Li4ZnO3 in Imm2 by r²SCAN → ΔH$_{f}$ -1.9 eV per atom
As2O2S in Pmn21 by HSE06 → calculated direct gap E$_{g}$^dir 4.10 eV
PbHgDy in #189 by r²SCAN → mean atomic volume 27 Å³ per atom
WTl$_{2}$O$_{4}$ in #164 by HSE06 → calculated direct gap E$_{g}$^dir 4.64 eV, volumetric mass density 7.37 g/cc, formation energy ΔE$_{cp}$ relative to the most competing phases 8 meV per atom; vs lab value: WTl2O4 (hexagonal): density 7.854 g/cm³
InNaSi$_{2}$As$_{4}$ in #82 by HSE06 → calculated direct gap E$_{g}$^dir 0.89 eV
ScY$_{2}$Si$_{2}$ in #127 by r²SCAN → largest local moment 0.18 μ_B, magnetization 0.06 T, magnitude of the spin polarisation P at the Fermi energy 14 %
SnPtYLi in #216 by r²SCAN → calculated energy band gap 0.8 eV
TaKF$_{6}$ in #132 by r2SCAN+rVV10 (remark: without LO-TO splitting) → ω$_{max}$(Γ) 699 cm⁻¹